formula & symmetry & system & method & remark & formation energy from the elements [eV per atom] \\
\hline
tetragonal W4RuRhAg2 & P4/mmm, No. 123 & 1 + 1 superlattice & r2SCAN meta-GGA & - & 0.45 \\
triclinic BaSr2TeSeS & P1, No. 1 & 2 + 2 superlattice & vdW-DF-cx & doubtful: it includes the strain energy of another functional's geometry & -2.18 \\